First-principles data

Within DFT (r2SCAN), SnZrO3 (Pm-3m) (started as Pmmm) is found to have an energy of formation of -2.52 eV per atom. Within PET-MAD-S 1.6 (machine-learned potential), Cs₂Te (P6₃/mmc, no. 194) is found to have a bulk modulus of 15 GPa. Within SevenNet-l3i5 (machine-learned potential), CoPt₂Si₆ (P3̄m1, no. 164) is found to have a volume of 14.8 Å³ per atom. K2Sn2AsSb (P3m1) (+2% uniaxial strain along [1-100], other dimensions held) was studied in DFT-PBE (remark: doubtful: the gap is so narrow that the bands may be inverted), where its mean electron mass equals 0.24 electron masses. AsAlN₂ (P3m1, no. 156) was studied in PET-OMat-S+D3(BJ) (machine-learned potential) (remark: doubtful: the cell is unstable against strain in DFT), where its elastic constant C11 equals 266.5 GPa, its elastic constant C12 equals 132.8 GPa, its elastic constant C13 equals 23.88 GPa, its elastic constant C33 equals 63.54 GPa and its elastic constant C44 equals -29.57 GPa. Within CHGNet 0.3.0 (machine-learned potential), NaLaAlTaO₆ (F4̄3m, no. 216) is found to have a bulk modulus of 173 GPa. ordered SnTe₁.₅Se₀.₅ (R3̄m, no. 166) was studied in SevenNet-l3i5 (machine-learned potential), where its energy of formation equals -0.14 eV per atom. YGaScN₃ (Cm, no. 8) was studied in PET-OMAD-S (machine-learned potential), where its bulk modulus equals 136 GPa.